{"compound": "La2Ni6Al", "space_group": "P-3m1", "method": "r2SCAN", "Fermi-level DOS projected onto La 5d orbitals (per eV per La atom)": 0.24, "Fermi-level DOS projected onto La 4f orbitals (per eV per La atom)": 0.035, "Fermi-level DOS projected onto Ni 3d orbitals (per eV per Ni atom)": 0.23, "Fermi-level DOS projected onto Al 3p orbitals (per eV per Al atom)": 0.26}
{"compound": "Rb2EuCuCl6", "space_group": "I4/mmm", "method": "r2SCAN+rVV10", "formation energy per atom [eV atom⁻¹]": -2.05}
{"compound": "CuLaPt4", "space_group": "P-6m2, #187", "method": "r2SCAN", "colour parameter L*": 81, "redness (a*)": 1, "CIELAB b*": 2, "CIELAB chroma C*": 2}
{"compound": "CsRbCu2S2", "space_group": "P21/m", "method": "r2SCAN+rVV10", "second-order elastic constant C11 [GPa]": 37.6, "second-order elastic constant C12 [GPa]": 15.2, "second-order elastic constant C13 [GPa]": 16.3, "second-order elastic constant C22 [GPa]": 47.2, "second-order elastic constant C23 [GPa]": 12.0, "second-order elastic constant C33 [GPa]": 24.0}
{"compound": "ErInPt", "space_group": "P-62m, #189", "method": "r2SCAN", "imaginary part of the interband dielectric function at 0.5 eV": 36, "imaginary part of the interband dielectric function at 0.75 eV": 24, "imaginary part of the interband dielectric function at 1 eV": 24, "imaginary part of the interband dielectric function at 1.25 eV": 20, "imaginary part of the interband dielectric function at 1.5 eV": 20, "imaginary part of the interband dielectric function at 2 eV": 17}
{"compound": "AsLa4PTe2", "space_group": "P2/m, #10", "method": "r2SCAN+rVV10", "shear modulus G [GPa]": 37.4, "Young's modulus [GPa]": 94.7, "lateral contraction ratio ν": 0.27, "mass per unit volume [g/cm3]": 6.14, "B [GPa]": 67.2, "elastic anisotropy (universal index)": 1.6}
{"compound": "Mg4Sc5Ti", "space_group": "P4/mmm, #123", "method": "r2SCAN", "D(EF) [per eV per atom]": 0.78}
{"compound": "Al4Ge2Sr3", "space_group": "P-62m, #189", "method": "r2SCAN", "average QTAIM atomic volume of Sr [Å^3]": 19.2, "average QTAIM atomic volume of Al [Å^3]": 22.8, "average QTAIM atomic volume of Ge [Å^3]": 33.9}
{"compound": "K2SiTe5", "space_group": "I4/mcm, #140", "method": "r2SCAN+rVV10", "average volume per atom [A^3/atom]": 33.5}
{"compound": "NiO6SnTa", "space_group": "P4_2nm, #102", "method": "r2SCAN+U", "conduction-band effective mass parallel to the ab plane [mₑ]": 4.3, "electron effective mass along c [mₑ]": 2.6}
{"compound": "Ti5CuSn3", "space_group": "P63/mcm", "method": "r2SCAN", "net magnetization [μB/atom]": 0.26}
{"compound": "Ti4BC2", "space_group": "Cmcm", "method": "r2SCAN", "imaginary part of the interband dielectric function at 0.5 eV": 55, "imaginary part of the interband dielectric function at 0.75 eV": 34, "imaginary part of the interband dielectric function at 1 eV": 25, "imaginary part of the interband dielectric function at 1.25 eV": 16, "imaginary part of the interband dielectric function at 1.5 eV": 16, "imaginary part of the interband dielectric function at 2 eV": 19}